Computed values

Formula  Symmetry  Case  Theory  Remark  Result
Al4PSb3  R3m  neutral Sb vacancy (site 3 of 3), 32-atom cell  DFT-LDA  -  calculated HOMO-LUMO gap 0.000 eV
O₂Sb₃Sr₆  -  (101) film, with a thickness of about 15 Å, orientation given in the ordered crystal's own axes  HSEsol  -  calculated energy gap 0.00 eV
Ga₂GeRh₂  P-3m1, trigonal  -  HSE06 hybrid DFT  doubtful: it includes the strain energy of another functional's geometry  formation energy -0.66 eV per atom
Mg2ZrPt9  P4/mmm  Zn substituting for Pt (site 1 of 4), 1 in 18  TM  doubtful: it includes the strain energy of another functional's geometry  energy of substitution 0.28 eV
Ag₂KO₄V  I-42m, tetragonal  neutral vanadium on the silver site, 32-atom supercell, elemental reference states  AM05  doubtful: it includes the strain energy of another functional's geometry  defect formation energy -1.10 eV
Ag₄Al₅  P-1, triclinic  (100) facet, 16.1 Å thick  HSE12  doubtful: it includes the strain energy of another functional's geometry  surface energy γ 0.96 J m-2
Ga₃RhSc₂  P6₃/mmc, hexagonal  cadmium atom occupying a gallium lattice site (Cd_Ga), 1 out of 18  vdW-DF2  doubtful: the average over energy may be far from the value at the Fermi level itself, and can even change the other way  electronic density of states near the Fermi level (within about 0.4 eV) 0.670 states/eV per atom
Mg2CdZnO4  I-42m  (100) surface, 4.7 Å film  HSE06 hybrid DFT  -  calculated energy gap 0.96 eV
Fe7Co  Fmmm  -  DFT (PBEsol)  doubtful  incompressibility 227 GPa
pyrite-type PbO2  Pa-3  Zn substituting for Pb, 1 in 8  HSE06 hybrid DFT  doubtful: the moment doesn't fit the electron count, so bands are partly filled on this k-mesh  calculated HOMO-LUMO gap 0.000 eV; net μ_spin per cell 2.25 μ_B; largest atomic spin magnetic moment 0.360 μ_B
Hf₂Si (dihafnium silicide)  I4/mcm, tetragonal  lithium atom occupying a hafnium lattice site (Li_Hf), 1 out of 16  r2SCAN meta-GGA  -  energy of substitution 2.57 eV
GeO₂ (germanium(IV) oxide)  Pna2₁, orthorhombic  neutral hydrogen at an interstitial site (Hᵢ), O-rich case, periodic cell with 24 atoms  r2SCAN+D3(BJ)  -  defect formation energy 1.90 eV